Simulation summary

Task: estimate the rVV10 result for a two-dimensional (2D) nanosheet of SnIrS₄ (No. 12) (1 layer).
Answer: E_f -0.34 eV per atom